| Formula | Space group | Method | Result |
|---|---|---|---|
| rhombohedral Ti<sub>2</sub>PS<sub>2</sub> | R-3m | r²SCAN+rVV10 | interband ε2 (3 eV) 10; interband ε2 (5 eV) 7.6 |
| TiV2C3 | C2/m | r2SCAN meta-GGA | interband ε2 (0.5 eV) 56; interband ε2 (0.75 eV) 24; interband ε2 (1 eV) 15; interband ε2 (1.25 eV) 15; interband ε2 (1.5 eV) 13; interband ε2 (2 eV) 17 |
| cubic La<sub>21</sub>Mn<sub>8</sub>C<sub>12</sub>Sb<sub>7</sub> | Fm-3m | r2SCAN meta-GGA | interband ε2 (3 eV) 11; interband ε2 (5 eV) 8.5 |
| monoclinic Pd<sub>6</sub>P | P2<sub>1</sub>/c | r2SCAN meta-GGA | interband ε2 (3 eV) 11; interband ε2 (5 eV) 5.2 |